DFT-r2SCAN run on orthorhombic perovskite EuNbO3, (011) surface, terminated by half a plane of Nb over O finished: surface energy = 1.46 J/m²